First-principles data

clean β-Si3N4(0001) slab, N atom (bonded to 2 H and N) of intact adsorbed N2H4, θ = 0.67 nm⁻²; HSE06 ΔSCF on r²SCAN+rVV10 geometries (remark: not checked against measurements; the surface is metastable, as it has a lower form); core-level N 1s binding-energy shift (relative to N bonded to 2 H and N in gaseous N2H4) 0.44 eV
bare monoclinic HfO2(-111), N atom (in C4H12HfN2; bonded to 2 C and Hf) of the adsorbed product of the step Hf(NMe2)3* → Hf(NMe2)2* + NMe2* (earlier: Hf(NMe2)4 dissociates at its bond to NMe2), coverage 0.76 per nm²; HSE06 ΔSCF on r²SCAN+rVV10 geometries (remark: not checked against measurements; the product may have lower forms); core-level N 1s binding-energy shift (relative to N bonded to 2 C and Hf in gaseous Hf(NMe2)4) -0.23 eV
InGaZnO4 (amorphous, 6.9 surface OH per nm²), N atom (in C10H31N5Ta; bonded to 2 C and Ta; one of 3 alike) of reacted Ta(NMe2)5 (turned into C10H31N5Ta (with H from the slab, on Ga and O)), θ = 0.86 nm⁻²; HSE06 ΔSCF on r²SCAN+rVV10 geometries (remark: not checked against measurements; one small patch, and a learned potential made the glass; the surface is metastable, as it has a lower form; other products may be lower); core-level N 1s binding-energy shift (relative to N bonded to 2 C and Ta in gaseous Ta(NMe2)5, a mean over 5 such atoms) 0.10 eV
h-BN (P63/mmc), Al on B's site next to B on N's site, at the measured lattice, charge 0, atom: N with 2 B at 1.42 to 1.43 Å and 1 Al at 1.80 Å, 1.8 Å from the defect; r²SCAN ΔSCF (remark: such values missed their lab check); core-level N 1s binding-energy shift (relative to the perfect crystal) -1.16 eV; initial-state part of the N 1s shift (relative to the perfect crystal) -0.91 eV; final-state (screening) part of the N 1s shift (relative to the perfect crystal) -0.25 eV
wurtzite AlN (P63mc), Hf on Al's site next to Mg on Al's site, charge 0, atom: N with 2 Al at 1.86 Å, 1 Hf at 1.98 Å and 1 Mg at 2.07 Å, 2.0 Å from the defect; r²SCAN ΔSCF (remark: such values missed their lab check); core-level N 1s binding-energy shift (relative to the perfect crystal) -0.36 eV; initial-state part of the N 1s shift (relative to the perfect crystal) -0.13 eV; final-state (screening) part of the N 1s shift (relative to the perfect crystal) -0.23 eV
wurtzite gallium nitride, Cd-Sn pair (CdGa–SnGa), charge 0, atom: N with 2 Ga at 1.91 Å, 1 Sn at 2.01 Å and 1 Cd at 2.21 Å, 2.0 Å from the defect; PBEsol ΔSCF on r²SCAN geometries (remark: such values missed their lab check); core-level N 1s binding-energy shift (relative to the perfect crystal) -0.21 eV
bare Si(100), with buckled dimers (p(2×2)), N atom (bonded to 2 C and Zr, and to Si of the surface; one of 2 alike) of intact adsorbed ZrCp(NMe2)3, coverage 0.85 per nm²; HSE06 ΔSCF on r²SCAN+rVV10 geometries (remark: not checked against measurements; partly dissociated, with a bond stretched by over 18%); core-level N 1s binding-energy shift (relative to N bonded to 2 C and Zr in gaseous ZrCp(NMe2)3, a mean over 3 such atoms) 1.59 eV
clean monoclinic ZrO2(-111) slab, N atom (bonded to 2 H and N, and to Zr of the surface) of intact adsorbed N2H4, θ = 0.75 nm⁻²; HSE06 ΔSCF on r²SCAN+rVV10 geometries (remark: not checked against measurements); core-level N 1s binding-energy shift (relative to N bonded to 2 H and N in gaseous N2H4) 0.93 eV